compound  symmetry  method  incompressibility [GPa]
Zn3Mg3Se5Te  P3m1, trigonal  PET-OMAD-S (machine-learned potential)  50